Y2Ni17 (P63/mmc): calculated and measured properties

Net moment: calculated: r2SCAN meta-GGA 0.476 μB/atom | experiment: 0.26 μB (saturation moment per atom); 0.259 μB (saturation moment per atom)
Density: calculated: r2SCAN meta-GGA 8.39 g/cm³ | experiment: 8.126 g/cm³ (from lattice constants)